Au5AgSb (P4/mmm), neutral Au vacancy (10-fold site), 28-atom cell by HISS => density of electronic states g(E) within roughly 0.4 eV on either side of the Fermi level 0.295 states/eV per atom
AgCuTeO (P4/nmm, no. 129) by PBEsol+DMFT => maximum PM-phase persistent d-shell moment 0.715 μB, maximum equal-time d-shell moment 0.877 μB
VW$_2$Si$_6$(001) surface (C222, no. 21), 12.9 Å film by r²SCAN+SOC (remark: doubtful: it includes the strain energy of another functional's geometry) => surface energy 2.2 J/m2
LiTiFePt (F-43m), (110) surface, 4.2 Å film by r²SCAN+rVV10 (remark: doubtful: it includes the strain energy of another functional's geometry) => surface energy 1.6 J/m2
HfTi$_5$AlC$_3$ (R3m, no. 160), neutral antisite titanium on the aluminum sublattice, 40-atom cell by DFT (r2SCAN) => average outward breathing displacement of the defect's nearest neighbours 0.009 Å, maximum change in position of a host atom 0.039 Å
Ca$_2$Ir$_2$GeSi (P4mm, no. 99), neutral silicon vacancy, 24-atom cell by r²SCAN+rVV10 => density of electronic states g(E) within roughly 0.4 eV on either side of the Fermi level 0.467 states/eV per atom
FeCo4Ni3 (R3m), (11-20) surface, 4.9 Å film by DFT (PBEsol) => calculated band-gap energy 0.0 eV
MnFe$_2$Ni$_3$(010) surface (Amm2, no. 38), 6.9 Å film by HISS => density of electronic states g(E) within roughly 0.2 eV on either side of the Fermi level 0.213 states/eV per atom, spin polarisation of the electronic states near the Fermi level 20.56 %, highest spin magnetic moment among all atomic sites 4.253 μB